Formula & Symmetry & Case & Method & Remark & Result \\
\hline
orthorhombic hafnium oxide & Pca2_1 & interstitial Ag (Ag_i), with the pure elements as reservoirs & HSE06 hybrid DFT & a lower state may be missing; not checked against measurements & defect formation energy E^f for a mid-gap Fermi level 6.31 eV; q minimizing the formation energy E_f(q) at EF = Eg/2 above the VBM 1 e; E_form at the VBM (q = +3) 1.30 eV; E_form at the VBM (q = +2) 2.03 eV; E_form at the VBM (q = +1) 3.27 eV; E_form at the VBM (q = -1) 12.31 eV \\
magnesium aluminate spinel & - & Hf at the Mg position (Hf_Mg), with the pure elements as reservoirs & r²SCAN with HSE06 band edges & not checked against measurements & defect formation energy E^f for a mid-gap Fermi level -0.02 eV; q minimizing the formation energy E_f(q) at EF = Eg/2 above the VBM 2 e \\
B1 magnesium oxide & - & Co at the Mg position (Co_Mg), with the pure elements as reservoirs & r²SCAN with HSE06 band edges & not checked against measurements & defect formation energy E^f for a mid-gap Fermi level 3.74 eV; q minimizing the formation energy E_f(q) at EF = Eg/2 above the VBM 0.00 e \\
In3AlAs4 & P-43m & C on Al's site, an ordered alloy, with the pure elements as reservoirs & r²SCAN+rVV10 with HSE06 band edges & not checked against measurements & defect formation energy E^f for a mid-gap Fermi level 5.29 eV; q minimizing the formation energy E_f(q) at EF = Eg/2 above the VBM 1 e \\